The removal of one surface atom as GeCl(g) on Ge(111) surface with each top-layer Ge bonded to one Cl, after 0.8 O/nm² are adsorbed (1.25 nm² cell) was studied in rev-vdW-DF2//r2SCAN+rVV10 (remark: not checked against measurements; a rebuilt layer, which a real surface needn't reach; an upper bound), where its minimum removal energy over the sites sampled, any ligands coming from the surface equals 2.71 eV.